Q: What does r²SCAN ΔSCF on r²SCAN+rVV10 geometries give for an N atom (in C3H9NSi; bonded to 2 C and Si; accepting an H bond from O) of the adsorbed product of the step O-SiMe2(NMe2)* + H → O-SiMe(NMe2)* + CH4 (earlier: SiMe2(NMe2)2 binds at O-H and loses NMe2 as HNMe2) on (101) surface of α-cristobalite SiO2 with a single-silanol density of 4.9 nm⁻² (adsorbate coverage of 0.61 per nm²) (remark: its lab check passed, but had no case like this; the product may have lower forms)?
A: The N 1s XPS peak position on a binding-energy scale zeroed at the adsorbate-free surface's vacuum level and calibrated with one measured line is 404.56 eV.

Task: estimate the r²SCAN ΔSCF on r²SCAN+rVV10 geometries result for an N atom (bonded to 2 C and Hf; one of 2 alike) of intact adsorbed Hf(NMe2)4 on Mo(110), with half a layer of O in threefold hollows (2×1) (coverage 0.89 per nm²) (remark: its lab check passed, but had no case like this; partly dissociated, with a bond stretched by over 18%; at best metastable, as a reacted form is lower; the hole is probably overscreened in this small cell).
Answer: N 1s core-level binding energy relative to E_F (calibrated against one experimental peak) 397.96 eV

Task: estimate the PBEsol ΔSCF on r²SCAN+rVV10 geometries result for an N atom (bonded to 3 C, and to Hf of the surface) of intact adsorbed NEt3 on amorphous HfO2 with a surface OH density of 6.7 nm⁻² (adsorbate coverage of 0.84 per nm²) (remark: its lab check passed, but had no case like this; one small patch, and a learned potential made the glass).
Answer: N 1s XPS peak position on a binding-energy scale zeroed at the adsorbate-free surface's vacuum level and calibrated with one measured line 403.98 eV

Q: What does PBEsol ΔSCF on r²SCAN+rVV10 geometries give for an N atom (bonded to H and 2 Si, and to Zr of the surface; donating an H bond to O) of intact adsorbed SiMe3(NHSiMe3) on clean m-ZrO2(-111) (adsorbate coverage of 0.75 per nm²) (remark: its lab check passed, but had no case like this; at best metastable, as a reacted form is lower)?
A: The N 1s XPS peak position on a binding-energy scale zeroed at the adsorbate-free surface's vacuum level and calibrated with one measured line is 403.33 eV.

Task: estimate the HSE06 ΔSCF on r²SCAN+rVV10 geometries result for a surface N atom (bonded to 4 Al; 2.7 Å below the surface's top heavy atom; one of 6 alike) of AlN(10-10) with coadsorbed NH2 and H, one on each first-layer Al and N atom, respectively (remark: its lab check passed, but had no case like this).
Answer: N 1s XPS binding energy on the vacuum scale with single-line experimental calibration 400.97 eV and binding energy offset of the nitrogen 1s photoemission peak from the substrate's own peak 0.03 eV

Task: estimate the PBEsol ΔSCF on r²SCAN geometries result for an N atom (bonded to 5 Ta at 2.22 to 2.45 Å and 1 Hf at 2.36 Å; in the electrode's outer plane) in a stack of TaN(001)/a-HfO2/TaN(001) MIM structure (remark: atoms' shifts narrowly missed their lab check; one small model of the interface).
Answer: N 1s core-level binding energy referenced to E_F and calibrated against one experimental peak 397.79 eV, N 1s BE shift vs. the electrode-interior average -0.38 eV, N 1s BE shift due to initial-state effects, relative to the average BE inside the electrode -0.37 eV and final-state term of ΔE_B(N 1s) relative to the mean E_B in the electrode interior -0.01 eV

Task: estimate the HSE06 ΔSCF on r²SCAN+rVV10 geometries result for an N atom (in C6H18HfN3; bonded to 2 C and Hf; one of 2 alike) of the adsorbed product of the step Hf(NMe2)4 → Hf(NMe2)3* + NMe2* on pristine GaAs (110) facet (adsorbate coverage of 0.74 per nm²) (remark: its lab check passed, but had no case like this; the product may have lower forms).
Answer: N 1s XPS peak position on a binding-energy scale zeroed at the adsorbate-free surface's vacuum level and calibrated with one measured line 403.20 eV

Task: estimate the HSE06 ΔSCF on r²SCAN+rVV10 geometries result for an N atom (in F5H5HfN3W; bonded to 3 H and Hf; donating an H bond to F, donating an H bond to N) of the adsorbed product of the step Hf-N-H* + WF6 → Hf-N-WF5* + HF (earlier: HfCl4 binds at N-H and loses Cl as HCl, then NH3 replaces the grafted group's Cl with NH2, releasing HCl (three times)) on (0001) face of beta-Si3N4 bearing 6.0 NH2 and 6.0 NH species per square nanometre (adsorbate coverage of 0.67 per nm²) (remark: its lab check passed, but had no case like this; the product may have lower forms).
Answer: N 1s XPS peak position on a binding-energy scale zeroed at the adsorbate-free surface's vacuum level and calibrated with one measured line 404.00 eV and binding energy offset of the nitrogen 1s photoemission peak from the substrate's own peak 3.56 eV

Q: What does PBEsol ΔSCF on r²SCAN+rVV10 geometries give for an N atom (in C6H17N3Si; bonded to 2 C and Si, and to W of the surface; N-C 1.47 Å, N-Si 1.92 Å, N-surface W 2.20 Å) of reacted SiH(NMe2)3 (split into C6H18N3Si (on W) and H (on W)) on adsorbate-free W(110) (adsorbate coverage of 0.88 per nm²) (remark: its lab check passed, but had no case like this; other products may be lower)?
A: The N 1s core-level binding energy relative to E_F (calibrated against one experimental peak) is 399.23 eV.

Task: estimate the PBEsol ΔSCF on r²SCAN+rVV10 geometries result for an N atom (bonded to 2 C, and to Al of the surface) of intact adsorbed pyridine on amorphous Al2O3 with a surface OH density of 7.2 nm⁻² (adsorbate coverage of 0.90 per nm²) (remark: one small patch, and a learned potential made the glass; the surface is metastable, as it has a lower form).
Answer: N 1s XPS peak position on a binding-energy scale zeroed at the adsorbate-free surface's vacuum level and calibrated with one measured line 405.57 eV

Q: What does RPBE ΔSCF on r²SCAN+rVV10 geometries give for an N atom (bonded to H, and to 3 Cu of the surface) of intact adsorbed NH on adsorbate-free Cu(111) (adsorbate coverage of 1.14 per nm²)?
A: The N 1s core-level binding energy relative to E_F (calibrated against one experimental peak) is 396.46 eV.

Task: estimate the HSE06 ΔSCF on r²SCAN+rVV10 geometries result for an N atom (bonded to H and 2 C, and to Ga of the surface; donating an H bond to O) of intact adsorbed HNMe2 on amorphous InGaZnO4 with 6.9 OH per nm² (coverage 0.86 per nm²) (remark: its lab check passed, but had no case like this; one small patch, and a learned potential made the glass; the surface is metastable, as it has a lower form).
Answer: N 1s XPS peak position on a binding-energy scale zeroed at the adsorbate-free surface's vacuum level and calibrated with one measured line 405.13 eV

Q: What does r²SCAN ΔSCF on r²SCAN+rVV10 geometries give for a surface N atom (bonded to H and 3 Ti, and to Ti of the adsorbate; 0.1 Å above the adsorbate-free surface's top heavy atom; one of 2 alike) beside the adsorbed product of the step N-H* + TiCl4 → N-TiCl3* + HCl on NH/TiN(111) (1 ML, bulk-continuation N sites) (adsorbate coverage of 1.08 per nm²) (remark: its lab check passed, but had no case like this; an idealized termination; the product may have lower forms)?
A: The N 1s core-level binding energy relative to E_F (calibrated against one experimental peak) is 396.92 eV, the binding energy offset of the nitrogen 1s photoemission peak from the substrate's own peak is -0.30 eV, the initial-state part of BE(N 1s) − BE(substrate N 1s) is -0.74 eV and the final-state (screening) contribution to the N 1s binding energy shift from the substrate line is 0.44 eV.

Q: What does r²SCAN ΔSCF on r²SCAN+rVV10 geometries give for an N atom (in C2H6NSi; bonded to 2 C and Si) of reacted SiH3(NMe2) (split into C2H6NSi (on Ru) and 3 × H (on Ru)) on bare Ru(0001) (coverage 0.99 per nm²) (remark: its lab check passed, but had no case like this; other products may be lower)?
A: The N 1s core-level binding energy relative to E_F (calibrated against one experimental peak) is 398.38 eV.

Task: estimate the PBEsol ΔSCF on r²SCAN+rVV10 geometries result for an N atom (bonded to N, and to Si and Co of the surface) of intact adsorbed N2O on adsorbate-free (111) surface of CoSi2 with Si/Co/Si as its top three atomic layers (adsorbate coverage of 0.91 per nm²) (remark: its lab check passed, but had no case like this; at best metastable, as a reacted form is lower).
Answer: N 1s core-level binding energy relative to E_F (calibrated against one experimental peak) 398.71 eV

Q: What does HSE06 ΔSCF on r²SCAN+rVV10 geometries give for an N atom (in C4H13N2Si; bonded to 2 C and Si, and to Si of the surface) of reacted SiH(NMe2)3 (split into C4H13N2Si (on Si) and C2H6N (on Si)) on Si(100)-p(2×2) (clean, buckled dimers) (adsorbate coverage of 0.85 per nm²) (remark: its lab check passed, but had no case like this; other products may be lower)?
A: The N 1s XPS peak position on a binding-energy scale zeroed at the adsorbate-free surface's vacuum level and calibrated with one measured line is 405.29 eV.